Simulation summary

## hexagonal MnFe [P6̄m2]
DFT-PBEsol results
computed band gap E_g: 0.00 eV

## γ-SnF₂ [P4₁2₁2]
WC results
computed band gap E_g: 3.14 eV

## hexagonal perovskite CsMgCl₃, +0.5% equibiaxial strain in (0001)
PET-MAD-S 1.6+D3(BJ) (machine-learned potential) results
energy relative to the unstrained structure: 0.190 meV/atom
half-trace of the in-plane stress tensor (compression negative): 0.217 GPa

## trigonal Sc₂Ge₂Te₅ [P3̄m1]
GW (G0W0 from PBE) results
computed E_g^dir: 1.130 eV

## Ti2WCoSi4 [Pm]
DFT-PBEsol results
ρ: 6.900 g/cm3
avg. NN distance r_NN: 2.388 angstrom
cell parameter a: 4.774 angstrom
lattice parameter b: 3.792 angstrom
c: 6.114 angstrom
cell angle beta (conventional cell): 101.4 degrees

## tetragonal Na₂AuAlCl₆ [P4/mmm]
DFT (LDA) results
E_form: -1.31 eV/atom

## monoclinic PtNiGe [Pm], ε_[001] = -1%, uniaxial
DFT-PBEsol results
cell parameter a: 6.223 angstrom
lattice parameter b: 3.515 angstrom
c: 6.317 angstrom
ρ: 13.32 g/cm3
avg. NN distance r_NN: 2.374 angstrom
shortest Pt–X distance (X in the first shell): 2.398 angstrom

## monoclinic Li₅CrGe₂O₈ [C2]
PBE+U results
maximum local spin moment: 2.900 μ_B